Computed values

TASK run on As dangling bond (backed by one Al, one Ga and one In) with added OH near the interface of Al2O3 on As-terminated In0.5Ga0.5As(001), interface 2: In0.5Ga0.5As(001)/Al2O3, lower In0.5Ga0.5As face, As termination, 0.8 Å into In0.5Ga0.5As (remark: one site in one model; a lower structure may be missing; the passivant doesn't stay bonded at the defect; the defect moves or rebonds away from this site; the same calculation in HSE06 missed its lab check) finished: Fermi level position above the In0.5Ga0.5As VBM where the stable charge state changes between -1 and -2 = 0.05 eV